Calculations on Pd(110) surface with GGA-PBEsol yield a work function φ of 4.99 eV.
With r²SCAN, we obtain for cleavage through a sheet of Te on Cu sites in the (111) plane of Cu (space group Fm-3m) (4.52 Te per nm² or 1 per 4 primitive cells of the plane, neutral cell, cut between atomic planes 2.06 Å apart, with Te on the relaxed surface after cleaving) a work function φ (of the face with Te) of 4.60 eV.
Calculations on the (4 3 -1) face of molybdenum (space group #229) (unreconstructed (110) vicinal) with GGA-PBEsol (remark: not checked against measurements) yield a work function φ of 4.41 eV.
With GGA-PBEsol, we obtain for Ta(110) under 1.5% of biaxial tension a work function φ of 4.83 eV.
Calculations on Ag(111) under 1.5% of biaxial compression with r2SCAN+rVV10 yield a work function φ of 4.55 eV.
Calculations on hafnium monosilicide (201) (space group #62) (outer planes as cut: Si/HfSi/Hf/Hf at depths of 0.0/0.6/1.2/1.4 Å, axes: 6.9 × 3.8 × 5.2 Å) with RPBE//rev-vdW-DF2 (remark: not checked against measurements) yield a work function φ of 4.26 eV.
Calculations on Nb(110) with r2SCAN+rVV10 yield a work function φ of 4.67 eV.
Calculations on the (011) surface of Rh2Si (space group Pnma) (outer planes as cut: Rh2/Rh2/Rh2/Rh2 at depths of 0.0/0.9/1.3/2.2 Å, axes: 5.5 × 3.9 × 7.4 Å) with rev-vdW-DF2 (remark: not checked against measurements) yield a work function φ of 4.71 eV.
Calculations on vanadium trialuminide (101) (space group #139) (outer planes as cut: Al/Al/V/Al at depths of 0.0/0.9/1.7/2.6 Å, axes: 3.8 × 3.8 × 8.3 Å) with r2SCAN+rVV10//rev-vdW-DF2 (remark: not checked against measurements) yield a work function φ of 3.90 eV.
With rev-vdW-DF2, we obtain for Al5W (10-12) (space group #182) (outer planes as cut: Al2/Al2/Al2/AlW at depths of 0.0/0.5/1.0/1.5 Å) (remark: not checked against measurements) a work function φ of 4.65 eV.
Calculations on the (10-10) surface of VSi2 (space group P6222) (outer planes as cut: V2/Si/Si2/V at depths of 0.0/0.7/1.3/2.0 Å) with optB88-vdW//rev-vdW-DF2 (remark: not checked against measurements) yield a work function φ of 4.01 eV. When VSi2 (P6222) is measured, the work function is 3.2 eV (298 K).
With RPBE, we obtain for Rh(111) under 1.5% of biaxial compression a work function φ of 4.99 eV.
With rev-vdW-DF2, we obtain for platinum silicide (201) (space group #62) (outer planes as cut: Pt/Si/Si/Pt at depths of 0.0/0.3/0.6/0.9 Å, axes: 5.7 × 3.6 × 6.0 Å) (remark: not checked against measurements) a work function φ of 5.08 eV. In the lab, PtSi (Pnma) shows a work function of 4.97 eV.
Calculations on ruthenium metal (2-1-10) (space group #194) (unreconstructed stepped surface, (10-10) terraces with closely spaced top two planes, edge termination second lowest in PBEsol energy, with 5-fold coordinated Ru as its least coordinated atom) with RPBE on rescaled PBEsol geometries (remark: not checked against measurements) yield a work function φ of 3.98 eV. Measurements on Ru (hcp, P63/mmc) find a work function of 4.71 eV (298 K).
With r2SCAN+rVV10//rev-vdW-DF2, we obtain for palladium silicide (10-11) (space group #189) (outer planes as cut: Pd/Pd/Pd/Pd at depths of 0.0/0.3/0.6/1.1 Å) (remark: not checked against measurements) a work function φ of 4.61 eV. Measurements on Pd2Si (P-62m) find a work function of 5.1 eV.
With LDA on rescaled PBEsol geometries, we obtain for cobalt disilicide (132) (fluorite-type, no reconstruction, stepped surface with (111) terraces ending in a full Si-Co-Si layer, edge termination ranked third in stability by PBEsol at the midpoint of the chemical potential range, minimum coordination number 4 (on Co), Si-deficient by 1 atom per period with respect to the crystal and its terraces) (remark: not checked against measurements) a work function φ of 4.80 eV.
Calculations on Mo-alloyed W(110), with a top-layer Mo fraction of 0.25 with RPBE (remark: the added element's arrangement is assumed) yield a work function φ of 4.59 eV.
Calculations on dinickel silicide (011) (space group #62) (outer planes as cut: Si2/Ni2/Ni2/Ni2 at depths of 0.0/0.2/1.0/1.4 Å, axes: 5.0 × 3.7 × 7.0 Å) with rev-vdW-DF2 (remark: not checked against measurements) yield a work function φ of 4.98 eV. When Ni2Si (Pnma) is measured, the work function is 4.79 eV (polycrystal).
With GGA-PBEsol, we obtain for Ti-alloyed Ir(111), with a top-layer Ti fraction of 0.25 (remark: the added element's arrangement is assumed) a work function φ of 5.33 eV.
With optB88-vdW//rev-vdW-DF2, we obtain for diplatinum silicide (110) (space group #139) (outer planes as cut: Si/Pt2/Si/Pt2 at depths of 0.0/1.4/2.8/4.2 Å, axes: 4.0 × 4.0 × 6.0 Å) (remark: not checked against measurements) a work function φ of 4.64 eV. When Pt2Si (I4/mmm) is measured, the work function is 5.6 eV.
Calculations on aluminum (310) (space group #225) (15.8 Å slab model cut between planes separated by 0.63 Å, atomic positions optimized in a (1×1) cell) with r²SCAN yield a work function φ of 4.26 eV. As measured, Al (Fm-3m) has a work function of 4.28 eV (clean metal electrode).
Calculations on the (1 1 -1) face of molybdenum disilicide (C11b structure, unreconstructed, vicinal to (110), second lowest-energy edge termination in PBEsol at midway chemical potentials, whose least coordinated atom is Si with 5 neighbours, stoichiometric) with r2SCAN+rVV10 on rescaled PBEsol geometries (remark: not checked against measurements) yield a work function φ of 4.51 eV.
Calculations on the (2 -1 1) face of ruthenium aluminide (space group #221) (unreconstructed, vicinal to Al-ended (100), second lowest-energy edge termination in PBEsol at midway chemical potentials, whose least coordinated atom is Al with 4 neighbours, with 1 more Al atom per period than the crystal and its terraces would have) with LDA on rescaled PBEsol geometries (remark: not checked against measurements) yield a work function φ of 4.20 eV.
Calculations on the (2 2 -1) face of tungsten disilicide (C11b structure, unreconstructed, vicinal to (110), lowest-energy edge termination in PBEsol at midway chemical potentials, whose least coordinated atom is Si with 5 neighbours, with 1 more Si atom per period than the crystal and its terraces would have) with r2SCAN+rVV10 on rescaled PBEsol geometries (remark: not checked against measurements) yield a work function φ of 4.35 eV.